DFT results

We ran DFT-PBEsol on BC8 Si (at a pressure of 6 GPa) and found that its incompressibility is 116 GPa. Experimentally, Si (Si-III (bc8), Ia-3) has a bulk modulus of 117 GPa (pressure derivative fixed at 5, compression). We ran DFT-PBEsol on Ca6MgCd3InGa (I4mm) and found that its incompressibility is 35 GPa. When CuMgBa (P4/nmm, no. 129) is calculated with DFT-PBEsol, the incompressibility is 19 GPa. When ordered Rb0.5Li0.5Br (Immm, no. 71) is calculated with DFT-PBEsol, the incompressibility is 17 GPa. We ran PET-MAD-S 1.6 (machine-learned potential) on Mg3Be3Se4Te2 (P3m1) and found that its incompressibility is 50 GPa. When RuTaBaAs2 (I-4m2, no. 119) is calculated with DFT-PBEsol, the incompressibility is 89 GPa. We ran DFT-PBEsol on In3PAsSb (Cm, no. 8) and found that its incompressibility is 54 GPa. We ran DFT-PBEsol on ordered TiTa0.5Nb0.5Cu4 (C2/m, no. 12) (remark: doubtful: it relaxed to a cell whose proportions differ from the given one's by over 8%) and found that its incompressibility is 175 GPa. When Ag2Cu4La (I4/mmm, no. 139) is calculated with DFT-PBEsol, the incompressibility is 107 GPa. When ordered Mg0.25Cd0.5Hg0.25S0.25Se0.75 (Pm, no. 6) is calculated with SG4, the incompressibility is 52 GPa. We ran MACE-MPA-0 (machine-learned potential) on CdNi2Ca (R-3m, no. 166) and found that its incompressibility is 51 GPa. When MoTiN (P4/nmm, no. 129) is calculated with HISS, the incompressibility is 295 GPa. When TaNb6Zn (Pm-3) is calculated with hybrid DFT (HSE06), the incompressibility is 179 GPa. When GaMg2CsSe4 (I-42m, no. 121) is calculated with hybrid DFT (HSE06), the incompressibility is 36 GPa. When AlPb2Ir3 (P4/mmm, no. 123) is calculated with DFT-PBEsol, the incompressibility is 170 GPa. When WCo2Si3 (P-4m2, no. 115) is calculated with DFT-PBEsol, the incompressibility is 216 GPa. When PbCu2BeTe4 (I-4, no. 82) is calculated with PET-OMat-S (machine-learned potential), the incompressibility is 47 GPa. We ran HSE06+D3(BJ) on SnPd5Se2 (I4/mmm, no. 139) and found that its incompressibility is 92 GPa. We ran hybrid DFT (HSE06) on ordered Ta0.5Nb2.5Si (P-4m2, no. 115) and found that its incompressibility is 199 GPa. We ran EAM (force field) on Cu5Pt (P-62m, no. 189) and found that its incompressibility is 144 GPa. We ran PET-OMat-S (machine-learned potential) on In2BAlSb2P2 (P1, no. 1) and found that its incompressibility is 63 GPa. We ran MACE-MPA-0 (machine-learned potential) on Ga4Se3S2 (C2/m, no. 12) and found that its incompressibility is 48 GPa. When AgZr2As4 (P-4m2, no. 115) is calculated with hybrid DFT (HSE06), the incompressibility is 99 GPa. We ran DFT-PBEsol on FeRbTe2 (C2/c, no. 15) and found that its incompressibility is 17 GPa. When BiSn2Cd2As3 (C2, no. 5) is calculated with DFT (r2SCAN), the incompressibility is 48 GPa. We ran DFT-PBEsol on Zn2AgZr (Fm-3m, no. 225) and found that its incompressibility is 120 GPa. When Sr3CaLi2 (P4/mmm) is calculated with hybrid DFT (HSE06), the incompressibility is 13 GPa. When Cd2Zn2STeSe2 (Amm2) is calculated with PET-MAD-S 1.6 (machine-learned potential), the incompressibility is 52 GPa. We ran PET-OMAD-S (machine-learned potential) on SnO2 (Fddd, no. 70) and found that its incompressibility is 151 GPa. As measured, SnO2 (rutile, P42/mnm) has a bulk modulus of 212.31 GPa (298 K, adiabatic, Hill average from single-crystal constants, ultrasonic pulse). When Al3RhCa2 (R-3m, no. 166) is calculated with MACE-MPA-0 (machine-learned potential), the incompressibility is 73 GPa. We ran PET-OMAD-S (machine-learned potential) on ordered Ta0.5Nb0.5Ru (P4/mmm, no. 123) and found that its incompressibility is 236 GPa. When Ta2WNb2C5 (P3m1) is calculated with PET-OMat-S (machine-learned potential), the incompressibility is 292 GPa.